Calculated properties

| Formula | Symmetry | Method | Average distance from the Ti site to its 8 nearest neighbors [Å] |
|---|---|---|---|
| Pt2Se5TeTi | Cm, monoclinic | r²SCAN+rVV10 | 2.783 |